Crystal  Space group  Functional  Bulk modulus K [GPa]
BiAs  R3m  r2SCAN+rVV10  46